DFT results

## vacancy-compensated Tb-doped Pca2₁ ZrO2, Tb on 12.5% of cation sites and vacancies on 3.12% of O sites, fully relaxed, single Zr28Tb4O62 SQS
PBEsol results
remark: not checked against measurements; a more distorted form of the stress-free polar phase is lower
Hill bulk modulus: 201 GPa
Hill shear modulus: 85 GPa